DFT results

| formula | space group | method | elastic constant C33 [GPa] | elastic constant C44 [GPa] | Poisson's ratio (Hill average) | longitudinal speed of sound in a polycrystal [km/s] | transverse speed of sound in a polycrystal [km/s] | elastic Debye temperature [K] |
|---|---|---|---|---|---|---|---|---|
| BaMgPb | P4/nmm, tetragonal | GGA-PBEsol | 48.15 | 15.89 | 0.238 | 3.046 | 1.786 | 183.8 |